DFT results

compound	symmetry	case	functional	electronic density of states near the Fermi level (within about 0.2 eV) [states/eV per atom]
TaWS4	Pmmn	sheet, 1 layer	HSE06+D3(BJ)	0.268